[SevenNet-l3i5 (machine-learned potential)] In2GeSiO7 (Cm): heat of formation = -1.9 eV atom⁻¹
[DFT (PBE)] Co8La3B2Si4 (Fmmm, No. 69): heat of formation = -0.6 eV atom⁻¹